Computed values

When antimony substituted for silicon at site 1 (next to 1 Ge and 3 Si) in atomic plane 4 of wide sample 6 of an amorphous Ti0.50(Si,Ge)0.50 contact on Si0.5Ge0.5 is calculated with r2SCAN (VASP, relaxed, k points: 3, spin orbit: False), the segregation energy relative to the bulk is -0.626 eV, the electron injection barrier shift is -0.404 eV and the added volume ΔV from the dopant is 11.3 Å³.
We ran HSE06 + SOC on the B-doped a-Ti0.50Si0.50/Si contact (sample 10, dopant on Si site 2 in plane 2, with 4 Si neighbors) and found that its segregation energy relative to the bulk is -0.706 eV and its electron injection barrier shift is 0.409 eV.
When the Se-doped a-Co0.50Si0.50/Si contact (sample 2, dopant on Si site 1 in plane 2, with 4 Si neighbors) is calculated with r2SCAN (VASP, relaxed), the segregation energy relative to the bulk is -1.47 eV, the electron injection barrier shift is -0.594 eV and the added volume ΔV from the dopant is 3.93 Å³.
When an amorphous Ti0.33(Si,Ge)0.67 contact on Si0.5Ge0.5 (sample 4) with the Ge atom at site 4 of layer 1 (coordinated to 2 Ti, 1 Ge and 2 Si) replaced by Ga is calculated with HSE06 + SOC, the segregation energy relative to the bulk is -0.539 eV and the electron injection barrier shift is 0.117 eV.